Computed values

Calculations on a Ga atom (bonded to 4 O at 1.82 to 1.86 Å) in In-Ga-O in the amorphous phase (In:Ga at. ratio 1:1) (defect-free, quenched sample 8) with r2SCAN with semicore states (remark: such values missed their lab check; a learned potential made the glass) yield a quadrupole interaction constant C_Q of the ⁷¹Ga nucleus of 18.3 MHz.
With HSE06 on r2SCAN geometries, we obtain for a Ga atom (bonded to 5 O; 2.11 Å from the defect) at an O vacancy (charge +2; the missing O was bonded to 2 In and 1 Ga; nearest metals Ga at 2.1 Å, In at 2.2 Å, In at 2.4 Å, Ga at 2.9 Å and Ga at 3.4 Å) in amorphous In-Ga oxide (In:Ga = 1:2) (remark: such values missed their lab check; a learned potential made the glass; the sign means little, as η is near 1) a quadrupole interaction constant C_Q of the ⁷¹Ga nucleus of 7.1 MHz.